Crystal; Space group; Theory; Result
Cs6MgBr8; Fm-3m; r²SCAN+rVV10; "⟨q_Bader⟩(Cs) 0.84 e; ⟨q_Bader⟩(Mg) 1.72 e; ⟨q_Bader⟩(Br) -0.85 e"
monoclinic Sc3ZrSn; P2_1/m, #11; r2SCAN meta-GGA; "⟨q_Bader⟩(Sc) 1.03 e; ⟨q_Bader⟩(Zr) -0.86 e; ⟨q_Bader⟩(Sn) -2.23 e"
Sr2Pd6Sb3; P-62m; r2SCAN meta-GGA; "⟨q_Bader⟩(Sr) 1.42 e; ⟨q_Bader⟩(Pd) -0.45 e; ⟨q_Bader⟩(Sb) -0.04 e"
monoclinic RbTlSe; P2_1/m, #11; r²SCAN+rVV10; "⟨q_Bader⟩(Rb) 0.78 e; ⟨q_Bader⟩(Tl) 0.32 e; ⟨q_Bader⟩(Se) -1.10 e"
trigonal Cs3SrPu2Cl9; P-3m1, #164; r²SCAN+U; "⟨q_Bader⟩(Cs) 0.90 e; ⟨q_Bader⟩(Sr) 1.61 e; ⟨q_Bader⟩(Pu) 1.57 e; ⟨q_Bader⟩(Cl) -0.83 e"
TiVBr6; P-31m; r²SCAN+U+rVV10; "⟨q_Bader⟩(Ti) 1.93 e; ⟨q_Bader⟩(V) 1.40 e; ⟨q_Bader⟩(Br) -0.55 e"
orthorhombic Co5RhGa6; Cmmm, #65; r2SCAN meta-GGA; "⟨q_Bader⟩(Co) -0.29 e; ⟨q_Bader⟩(Rh) -0.86 e; ⟨q_Bader⟩(Ga) 0.38 e"
monoclinic CsPuSnSe3; P2_1/m, #11; r²SCAN+rVV10; "⟨q_Bader⟩(Cs) 0.80 e; ⟨q_Bader⟩(Pu) 1.73 e; ⟨q_Bader⟩(Sn) 0.72 e; ⟨q_Bader⟩(Se) -1.08 e"
BaCdScF7; Cmcm; r2SCAN meta-GGA; "⟨q_Bader⟩(Ba) 1.76 e; ⟨q_Bader⟩(Cd) 1.54 e; ⟨q_Bader⟩(Sc) 2.23 e; ⟨q_Bader⟩(F) -0.79 e"
Nd4Sb3; I-43d; r²SCAN+rVV10; "⟨q_Bader⟩(Nd) 1.32 e; ⟨q_Bader⟩(Sb) -1.77 e"
tetragonal Ni7GeSi2; I4/mmm, #139; r2SCAN meta-GGA; "⟨q_Bader⟩(Ni) -0.20 e; ⟨q_Bader⟩(Ge) 0.15 e; ⟨q_Bader⟩(Si) 0.62 e"
hexagonal Mg2Zn; P-62m, #189; r2SCAN meta-GGA; "⟨q_Bader⟩(Mg) 1.41 e; ⟨q_Bader⟩(Zn) -2.81 e"
rhombohedral PuAl3; R-3m, #166; r2SCAN meta-GGA; "⟨q_Bader⟩(Pu) 0.61 e; ⟨q_Bader⟩(Al) -0.20 e"
orthorhombic HfZr14Ta; Amm2, #38; r2SCAN meta-GGA; "⟨q_Bader⟩(Hf) -0.14 e; ⟨q_Bader⟩(Zr) 0.15 e; ⟨q_Bader⟩(Ta) -1.98 e"
hexagonal Lu5Si3B; P6_3/mcm, #193; r2SCAN meta-GGA; "⟨q_Bader⟩(Lu) 1.51 e; ⟨q_Bader⟩(Si) -1.94 e; ⟨q_Bader⟩(B) -1.74 e"
monoclinic Pb2CdUO6; P2_1/c, #14; r2SCAN meta-GGA; "⟨q_Bader⟩(Pb) 1.40 e; ⟨q_Bader⟩(Cd) 1.35 e; ⟨q_Bader⟩(U) 2.92 e; ⟨q_Bader⟩(O) -1.18 e"
Mg4Ir2B3; C2/m; r2SCAN meta-GGA; "⟨q_Bader⟩(Mg) 1.60 e; ⟨q_Bader⟩(Ir) -2.36 e; ⟨q_Bader⟩(B) -0.56 e"
tetragonal Ba2MgAu3In4; P-4m2, #115; r2SCAN meta-GGA; "⟨q_Bader⟩(Ba) 1.29 e; ⟨q_Bader⟩(Mg) 1.36 e; ⟨q_Bader⟩(Au) -1.19 e; ⟨q_Bader⟩(In) -0.09 e"
tetragonal NaMnBi; P4/nmm, #129; r²SCAN+rVV10; "⟨q_Bader⟩(Na) 0.82 e; ⟨q_Bader⟩(Mn) 0.56 e; ⟨q_Bader⟩(Bi) -1.38 e"
tetragonal ScMgRuPd; P4mm, #99; r2SCAN meta-GGA; "⟨q_Bader⟩(Sc) 1.51 e; ⟨q_Bader⟩(Mg) 1.57 e; ⟨q_Bader⟩(Ru) -1.70 e; ⟨q_Bader⟩(Pd) -1.38 e"
monoclinic RbLiRe2O8; C2/m, #12; r2SCAN meta-GGA; "⟨q_Bader⟩(Rb) 0.93 e; ⟨q_Bader⟩(Li) 0.92 e; ⟨q_Bader⟩(Re) 2.92 e; ⟨q_Bader⟩(O) -0.96 e"
tetragonal BaAu2SnSb; I-4m2, #119; r²SCAN+rVV10; "⟨q_Bader⟩(Ba) 1.34 e; ⟨q_Bader⟩(Au) -0.85 e; ⟨q_Bader⟩(Sn) 0.35 e; ⟨q_Bader⟩(Sb) 0.00 e"
Ti3CuAl3Ge2; P-62m; r2SCAN meta-GGA; "⟨q_Bader⟩(Ti) 1.23 e; ⟨q_Bader⟩(Cu) -3.06 e; ⟨q_Bader⟩(Al) 1.39 e; ⟨q_Bader⟩(Ge) -2.40 e"
triclinic C12H14O2; P-1, #2; r²SCAN+rVV10; "⟨q_Bader⟩(C) 0.13 e; ⟨q_Bader⟩(H) 0.06 e; ⟨q_Bader⟩(O) -1.18 e"
monoclinic Ca3La2Au2; C2/m, #12; r2SCAN meta-GGA; "⟨q_Bader⟩(Ca) 1.22 e; ⟨q_Bader⟩(La) 0.40 e; ⟨q_Bader⟩(Au) -2.23 e"
BaCa2PdO5; Immm; r2SCAN meta-GGA; "⟨q_Bader⟩(Ba) 1.56 e; ⟨q_Bader⟩(Ca) 1.56 e; ⟨q_Bader⟩(Pd) 1.46 e; ⟨q_Bader⟩(O) -1.23 e"
tetragonal (NH4)4HgBr6; P4/mnc, #128; r²SCAN+rVV10; "⟨q_Bader⟩(N) -1.16 e; ⟨q_Bader⟩(H) 0.48 e; ⟨q_Bader⟩(Hg) 0.71 e; ⟨q_Bader⟩(Br) -0.63 e"
monoclinic Hf2CuBi; P2_1/m, #11; r2SCAN meta-GGA; "⟨q_Bader⟩(Hf) 1.30 e; ⟨q_Bader⟩(Cu) -1.39 e; ⟨q_Bader⟩(Bi) -1.21 e"
monoclinic Ti3Co2Pd2As4; Pm, #6; r2SCAN meta-GGA; "⟨q_Bader⟩(Ti) 1.46 e; ⟨q_Bader⟩(Co) -0.16 e; ⟨q_Bader⟩(Pd) -0.48 e; ⟨q_Bader⟩(As) -0.78 e"
CuPt-ordered InGaP2; R3m; r2SCAN meta-GGA; "⟨q_Bader⟩(In) 0.95 e; ⟨q_Bader⟩(Ga) 0.92 e; ⟨q_Bader⟩(P) -0.93 e"
rhombohedral MgPd6Au8; R-3, #148; r2SCAN meta-GGA; "⟨q_Bader⟩(Mg) 1.64 e; ⟨q_Bader⟩(Pd) -0.08 e; ⟨q_Bader⟩(Au) -0.14 e"
YMo2Ga4; I4/mmm; r2SCAN meta-GGA; "⟨q_Bader⟩(Y) 1.61 e; ⟨q_Bader⟩(Mo) 0.08 e; ⟨q_Bader⟩(Ga) -0.44 e"